First-principles data

Q: What does LDA (VWN) give for Nb2IrRh in P4/mmm?
A: The density of states within about 0.4 eV of the Fermi level is 0.842 states/eV per atom.

Q: What does HSE06 give for the (100) tetragonal CuAg2 surface in #129 (9.9 Å film)?
A: The calculated band gap is 0.00 eV.

Task: estimate the r2SCAN result for a neutral Pt-on-In antisite defect in tetragonal In2ZnPt9 in #123 (24-atom cell).
Answer: mean outward shift of the defect site's first shell of neighbours -0.022 Å and largest shift of a host atom 0.049 Å

Task: estimate the HSE06 result for a neutral Tm monovacancy in cubic InNi4Tm in #216 (24-atom cell) (remark: doubtful).
Answer: density of states within about 0.4 eV of the Fermi level 0.672 states/eV per atom and net spin moment of the cell 10.34 μB